{"compound": "CCHCHCHCC on the (111) surface of iridium", "method": "rev-vdW-DF2", "nearest surface Ir distance from adsorbate C [angstrom]": 1.99, "r_max(C–C), adsorbate-internal bonds [angstrom]": 1.42, "C–H bond length in the adsorbate [angstrom]": 1.09}